Task: estimate the r2SCAN+rVV10 result for the reaction C2H5* + H* → C2H6(g) (recombinative desorption) at two bonded surface atoms (Al-C2H5 and As-H) on otherwise adsorbate-free AlAs(110) surface (surface supercell of 1.36 nm²).
Answer: d(C–H) at the TS (bond formed) 1.64 Å, transition-state interatomic distance of the Al–C bond broken in the reaction 2.08 Å, transition-state interatomic distance of the As–H bond broken in the reaction 1.77 Å and minimum possible magnitude of the imaginary frequency at the saddle point 900 cm^-1